{"formula": "Ni₂CuIn₂(112̄0) surface", "sg": "P3m1", "case": "thickness t = 8.4 Å", "xc": "GGA-PBEsol", "work function Φ [eV]": 4.47}
{"formula": "BaNi₃P₂(100) surface", "sg": "C2/m", "case": "thickness t = 13.2 Å", "xc": "MS-B86bl", "remark": "doubtful: it includes the strain energy of another functional's geometry", "surface formation energy [J m-2]": 1.06}
{"formula": "Li₂CaBr₄(110) surface", "sg": "C2/m", "case": "thickness t = 12.1 Å", "xc": "r²SCAN", "calculated minimum direct band gap [eV]": 5.180}
{"formula": "IrAl3", "sg": "P63/mmc", "xc": "r²SCAN", "length of lattice vector a [Å]": 4.271, "c-axis length [Å]": 7.744, "experimental value": "c = 7.756 Å (Na3As type)"}
{"formula": "Zr₂TiGa₂", "sg": "C2/m", "case": "Sc replacing Ti (Sc_Ti), on 1 of 7 sublattice sites", "xc": "GGA-PBEsol", "density of states N(E) averaged over approximately EF ± 0.4 eV [states/eV per atom]": 0.922}
{"formula": "Pb5SnS2Te4", "sg": "Pm", "case": "Bi substituting for Pb (site 3 of 5), 1 in 10", "xc": "r²SCAN", "substitution energy [eV]": 1.29}
{"formula": "NaPSe3", "sg": "P-1", "case": "(100) surface, 5.9 Å film", "xc": "GGA-PBEsol", "calculated band-gap energy [eV]": 1.34}
{"formula": "Mg2InN", "sg": "R-3m", "xc": "TM", "calculated band-gap energy [eV]": 0.00}
{"formula": "LaCoIrGe₂", "sg": "I4̄m2", "case": "neutral La antisite on the Ir site (La_Ir), calculated in a cell of 25 atoms", "xc": "r²SCAN", "density of states N(E) averaged over approximately EF ± 0.4 eV [states/eV per atom]": 0.565}
{"formula": "BiAs₃S₆", "sg": "P2₁/m", "case": "free-standing 2D crystal, thickness 1 layer", "xc": "PET-OMAD-S+D3(BJ) (machine-learned potential)", "cleavage energy [J m-2]": 0.92}
{"formula": "MnB₄", "sg": "Pnnm", "xc": "DFT-LDA", "density of states N(E) averaged over approximately EF ± 0.4 eV [states/eV per atom]": 0.281, "spin polarization near EF [%]": 6.42, "maximum local spin moment [μB]": 0.381}
{"formula": "In₆Sn(101̄0) surface", "sg": "R3̄", "case": "thickness t = 8.1 Å", "xc": "r²SCAN", "remark": "doubtful: it includes the strain energy of another functional's geometry", "surface formation energy [J m-2]": 0.25}